RPBE + harmonic transition-state theory on rescaled r2SCAN geometries and vibrations run on tantalum(IV) carbide (TaC) (Fm-3m), diffusion of interstitial O (remark: not checked against measurements; most of the impurity would be trapped at vacancies, so a measured diffusivity would be lower) finished: log10 of the diffusivity in m²/s (100 °C) = -18.4, log10 of the diffusivity in m²/s (400 °C) = -13.2, log10 of the diffusivity in m²/s (800 °C) = -10.8, activation energy of diffusion (Arrhenius slope at 400 °C) = 0.87 eV, log10 of the diffusion prefactor D0 in m²/s (400 °C) = -6.7
r2SCAN+rVV10 + harmonic transition-state theory on rescaled r2SCAN geometries and vibrations run on titanium monosilicide (TiSi) (Pnma), diffusion of interstitial N, along the [010] axis of maximum diffusivity (remark: not checked against measurements) finished: log10 of the diffusivity in m²/s (100 °C) = -20.3, log10 of the diffusivity in m²/s (400 °C) = -14.2, log10 of the diffusivity in m²/s (800 °C) = -11.4, activation energy of diffusion (Arrhenius slope at 400 °C) = 1.01 eV, log10 of the diffusion prefactor D0 in m²/s (400 °C) = -6.6
RPBE + harmonic transition-state theory on rescaled r2SCAN geometries and vibrations run on additional O atom in a-Ta36Si14N50, averaged over cells, tunneling neglected (remark: not checked against measurements; one hop may have a higher saddle; the chain of hops may not join up in DFT; the glass itself settled at a site, which makes this unsure; a cell of the glass isn't fully settled; leaves out a cell with no converged saddle; for H in metallic glasses such barriers are mostly above the measured ones; a learned potential made the glass; may be off by several orders of magnitude) finished: log10 of the diffusivity in m²/s (25 °C) = -48.0, log10 of the diffusivity in m²/s (100 °C) = -39.7, log10 of the diffusivity in m²/s (400 °C) = -25.0
RPBE + harmonic transition-state theory run on Co (P63/mmc), O migration by the interstitial mechanism, ferromagnetic, in the fastest direction, nearly isotropic (remark: this method missed its lab check on diffusivities) finished: log10 of the diffusivity in m²/s (100 °C) = -17.9, log10 of the diffusivity in m²/s (400 °C) = -12.7, log10 of the diffusivity in m²/s (800 °C) = -10.3, activation energy of diffusion (Arrhenius slope at 400 °C) = 0.86 eV, log10 of the diffusion prefactor D0 in m²/s (400 °C) = -6.3
r2SCAN+rVV10 + harmonic transition-state theory on rescaled r2SCAN geometries and vibrations run on elemental ruthenium (Ru) (P63/mmc), diffusion of interstitial N, along the [001] axis of maximum diffusivity (remark: the same calculation in r2SCAN missed its lab check on diffusivities) finished: log10 of the diffusivity in m²/s (100 °C) = -20.7, log10 of the diffusivity in m²/s (400 °C) = -14.4, log10 of the diffusivity in m²/s (800 °C) = -11.5, activation energy of diffusion (Arrhenius slope at 400 °C) = 1.05 eV, log10 of the diffusion prefactor D0 in m²/s (400 °C) = -6.5
RPBE + harmonic transition-state theory on rescaled r2SCAN geometries and vibrations run on iridium (Ir) (Fm-3m), diffusion of interstitial F (remark: not checked against measurements; most of the impurity would be trapped at vacancies, so a measured diffusivity would be lower) finished: log10 of the diffusivity in m²/s (100 °C) = -22.9, log10 of the diffusivity in m²/s (400 °C) = -15.4, log10 of the diffusivity in m²/s (800 °C) = -11.9, activation energy of diffusion (Arrhenius slope at 400 °C) = 1.26 eV, log10 of the diffusion prefactor D0 in m²/s (400 °C) = -6.0
PBEsol + harmonic transition-state theory on rescaled r2SCAN geometries and vibrations run on Mo (Im-3m), H migration by the interstitial mechanism, no tunneling (remark: the same calculation in r2SCAN missed its lab check on activation energies) finished: log10 of the diffusivity in m²/s (100 °C) = -8.7, log10 of the diffusivity in m²/s (400 °C) = -7.8, log10 of the diffusivity in m²/s (800 °C) = -7.4, activation energy of diffusion (Arrhenius slope at 400 °C) = 0.15 eV, log10 of the diffusion prefactor D0 in m²/s (400 °C) = -6.7
r2SCAN + harmonic transition-state theory run on CNTi2 (I41/amd), diffusion of interstitial H, direction of most rapid transport [001], excluding tunnelling effects (remark: not checked against measurements; most of the impurity would be trapped at vacancies, so a measured diffusivity would be lower) finished: log10 of the diffusivity in m²/s (100 °C) = -12.7, log10 of the diffusivity in m²/s (400 °C) = -9.8, log10 of the diffusivity in m²/s (800 °C) = -8.5, activation energy of diffusion (Arrhenius slope at 400 °C) = 0.48 eV, log10 of the diffusion prefactor D0 in m²/s (400 °C) = -6.2
r2SCAN+rVV10 + harmonic transition-state theory on rescaled r2SCAN geometries and vibrations run on Ta2N (P-31m), F migration by the interstitial mechanism, in the slowest direction, along [001] (remark: not checked against measurements; most of the impurity would be trapped at vacancies, so a measured diffusivity would be lower; reaching this path from the most stable site may cost more) finished: log10 of the diffusivity in m²/s (100 °C) = -23.1, log10 of the diffusivity in m²/s (400 °C) = -15.6, log10 of the diffusivity in m²/s (800 °C) = -12.1, activation energy of diffusion (Arrhenius slope at 400 °C) = 1.25 eV, log10 of the diffusion prefactor D0 in m²/s (400 °C) = -6.2
RPBE + harmonic transition-state theory on rescaled r2SCAN geometries and vibrations run on vanadium metal (V) (Im-3m), diffusion of interstitial H, without tunneling correction (remark: the same calculation in r2SCAN missed its lab check on activation energies; run without spin, though r2SCAN would give the crystal moments; rough, as the barrier is comparable to kT) finished: log10 of the diffusivity in m²/s (100 °C) = -7.9, log10 of the diffusivity in m²/s (400 °C) = -7.4, log10 of the diffusivity in m²/s (800 °C) = -7.1, activation energy of diffusion (Arrhenius slope at 400 °C) = 0.09 eV, log10 of the diffusion prefactor D0 in m²/s (400 °C) = -6.7
RPBE + harmonic transition-state theory on rescaled r2SCAN geometries and vibrations run on an extra F atom in amorphous Ti42Si8N50, mean over cells, no tunneling (remark: not checked against measurements; a most stable site has a host atom moved to another place, and a lower one may have been missed; mostly host atoms move at a saddle, so the prefactor is poor; for H in metallic glasses such barriers are mostly above the measured ones; a learned potential made the glass; may be off by several orders of magnitude) finished: log10 of the diffusivity in m²/s (25 °C) = -49.2, log10 of the diffusivity in m²/s (100 °C) = -40.7, log10 of the diffusivity in m²/s (400 °C) = -25.7
PBEsol + harmonic transition-state theory on rescaled r2SCAN geometries and vibrations run on IrSi (Pnma), C migration by the interstitial mechanism, in the slowest direction, along [010] (remark: not checked against measurements) finished: log10 of the diffusivity in m²/s (100 °C) = -26.1, log10 of the diffusivity in m²/s (400 °C) = -17.3, log10 of the diffusivity in m²/s (800 °C) = -13.2, activation energy of diffusion (Arrhenius slope at 400 °C) = 1.46 eV, log10 of the diffusion prefactor D0 in m²/s (400 °C) = -6.3
RPBE + harmonic transition-state theory on rescaled r2SCAN geometries and vibrations run on Os-Al compound OsAl (Pm-3m), diffusion of interstitial F (remark: not checked against measurements; most of the impurity would be trapped at vacancies, so a measured diffusivity would be lower) finished: log10 of the diffusivity in m²/s (100 °C) = -12.6, log10 of the diffusivity in m²/s (400 °C) = -10.2, log10 of the diffusivity in m²/s (800 °C) = -9.0, activation energy of diffusion (Arrhenius slope at 400 °C) = 0.41 eV, log10 of the diffusion prefactor D0 in m²/s (400 °C) = -7.1
r2SCAN+rVV10 + harmonic transition-state theory on rescaled r2SCAN geometries and vibrations run on copper dialuminide (CuAl2) (I4/mcm), diffusion of interstitial Ar, along the [001] axis of maximum diffusivity (remark: not checked against measurements; the small cell strains the interstitial, raising its energy; the small cell strains the saddle, raising its energy; one saddle of the network is mostly a move of host atoms, with an assumed prefactor; most of the impurity would be trapped at vacancies, so a measured diffusivity would be lower) finished: log10 of the diffusivity in m²/s (100 °C) = -10.6, log10 of the diffusivity in m²/s (400 °C) = -9.1, log10 of the diffusivity in m²/s (800 °C) = -8.4, activation energy of diffusion (Arrhenius slope at 400 °C) = 0.26 eV, log10 of the diffusion prefactor D0 in m²/s (400 °C) = -7.1
PBEsol + harmonic transition-state theory on rescaled r2SCAN geometries and vibrations run on additional N atom in a-WSi2, averaged over cells, tunneling neglected (remark: not checked against measurements; for H in metallic glasses such barriers are mostly above the measured ones; a learned potential made the glass; may be off by several orders of magnitude) finished: log10 of the diffusivity in m²/s (25 °C) = -39.1, log10 of the diffusivity in m²/s (100 °C) = -32.6, log10 of the diffusivity in m²/s (400 °C) = -21.0
r2SCAN+rVV10 + harmonic transition-state theory on rescaled r2SCAN geometries and vibrations run on ruthenium monosilicide (RuSi) (Pm-3m), diffusion of interstitial S (remark: not checked against measurements; the small cell strains the interstitial, raising its energy; the small cell strains the saddle, raising its energy; most of the impurity would be trapped at vacancies, so a measured diffusivity would be lower) finished: log10 of the diffusivity in m²/s (100 °C) = -21.7, log10 of the diffusivity in m²/s (400 °C) = -15.1, log10 of the diffusivity in m²/s (800 °C) = -12.1, activation energy of diffusion (Arrhenius slope at 400 °C) = 1.08 eV, log10 of the diffusion prefactor D0 in m²/s (400 °C) = -7.0